Computed values

Crystal; Symmetry; Case; Method; Remark; Result
a shorted capacitor of tetragonal (P4mm) KNbO3 (001) between MoO2-ended SrMoO3(001) electrodes; -; 17 cation planes thick, ending in KO, cubic perovskite SrMoO3 strained to fit the film, abrupt single-domain model; PBEsol with a finer k-mesh on r2SCAN+rVV10 geometries; "the same calculation in r2SCAN+rVV10 missed its lab check; sensitive to the k-mesh; carriers spilled into the film in r2SCAN+rVV10, so barriers and fields reflect a pinned band edge, not the interface; includes any change in the interface's bonding"; change in the interfacial barrier EC − EF on ferroelectric switching (P away from minus toward the electrode) 0.37 eV
an isolated pair of neutral Mo and Hf atoms; -; lowest electronic state found, relative to the separate atoms; scalar-relativistic r2SCAN; "not checked against measurements; lacks spin-orbit coupling, which matters here"; "pair potential V(r) at r = 1.1 Å 124.9 eV; pair potential V(r) at r = 1.2 Å 74.93 eV; pair potential V(r) at r = 1.3 Å 44.31 eV; pair potential V(r) at r = 1.4 Å 25.42 eV; pair potential V(r) at r = 1.5 Å 13.87 eV; pair potential V(r) at r = 1.6 Å 6.995 eV"
monoclinic ZrHfO4; P21; P_Zr defect, ordered phase of the alloy, optimal growth conditions for incorporation, chemical potentials of 0 eV (P) and -4.17 eV (Zr) relative to their elemental references; r2SCAN with HSE06 band edges; not checked against measurements; "charge-state +1 formation energy (EF at the VB maximum) -0.17 eV; charge-state 0 formation energy (EF at the VB maximum) 3.41 eV; charge-state -1 formation energy (EF at the VB maximum) 6.32 eV; defect formation energy at mid-gap 2.68 eV"
reaction W(CH3NCH2)(N(CH3)2)* → W(N(CH3)2)* + CH3NCH2* on W(110); -; -; harmonic transition-state theory on optB88-vdW//rev-vdW-DF2; the same calculation in rev-vdW-DF2 missed its lab check on barriers; "log10 of the forward rate constant in s⁻¹ at 200 °C 1.3; log10 of the forward rate constant in s⁻¹ at 300 °C 3.4; log10 of the forward rate constant in s⁻¹ at 400 °C 4.9; log10 kb (s⁻¹ per site, unit coverages) at 300 °C 8.3"